First-principles data

AuCa4N2Sn (space group Amm2, no. 38), (010) facet, 8.7 Å thick film / r²SCAN+SOC / density of states within about 0.2 eV of the Fermi energy 0.465 states/eV per atom
ScZrAl (space group I4mm) / DFT-PBEsol / E_f -0.31 eV per atom
F4Nb3O8Ta (space group Pmm2, no. 25) / DFT-r2SCAN / E_f -3.15 eV per atom
Hf4S3Se7Sn (space group P3m1, no. 156), Nb dopant on a Hf site (site 2 of 4), 1 out of 12 / HSE06+D3(BJ) (remark: doubtful) / theoretical largest spacing between adjacent energy levels near the Fermi level 0.308 eV
Au3Sr7 (space group P63mc, no. 186), Ba dopant on a Sr site (site 1 of 3), 7.14% Ba doping / optB88-vdW / density of states within about 0.4 eV of the Fermi energy 0.850 states/eV per atom
AgAu2Zn (space group R-3m, no. 166) / DFT-PBEsol / lowest q = 0 optical phonon frequency ν_opt (minus sign if imaginary) 44.26 cm-1
CoFe2Ni2Pt3 (space group Pmmm, no. 47) / DFT-r2SCAN / unit cell dimension a 3.618 Å / b lattice parameter 3.801 Å / cell length c 7.514 Å
Zr4CN3 (space group P4/mmm), (110) surface, 6.9 Å film / DFT (LDA) (remark: doubtful) / density of states within about 0.2 eV of the Fermi energy 0.226 states/eV per atom